DFT results

[PET-OMAD-S (machine-learned potential)] rhombohedral CdZn3Se3Te in R3m: bulk elastic modulus = 56 GPa
[DFT-PBEsol] orthorhombic Ru2SnPb3 in Fmm2: bulk elastic modulus = 114 GPa
[MACE-MPA-0 (machine-learned potential)] orthorhombic Ti2TaVO8 in Imm2: bulk elastic modulus = 195 GPa
[PET-OMat-S (machine-learned potential)] monoclinic Ni2BiSbP2 in P2_1: bulk elastic modulus = 104 GPa
[DFT-r2SCAN] orthorhombic LuScPd2 in Immm: bulk elastic modulus = 115 GPa
[DFT-PBEsol] orthorhombic HfSn2GeO8 in Cmmm: bulk elastic modulus = 205 GPa
[DFT-r2SCAN] hexagonal lanthanum oxide in P-3m1: bulk elastic modulus = 122 GPa; vs measured: bulk modulus 113 GPa (A-type hexagonal)
[DFT-HSE06] tetragonal Sr2RhAgN in P4/mmm: bulk elastic modulus = 66 GPa
[vdW-DF-C09] trigonal In4Se3S in P3m1: bulk elastic modulus = 33 GPa
[PET-OMat-S (machine-learned potential)] orthorhombic Ca3In3Sn2 in Cmcm: bulk elastic modulus = 36 GPa
[DFT-r2SCAN] tetragonal BaCaO2 in P4/mmm: bulk elastic modulus = 89 GPa
[SevenNet-l3i5 (machine-learned potential)] monoclinic Sc6ON4 in C2/m: bulk elastic modulus = 159 GPa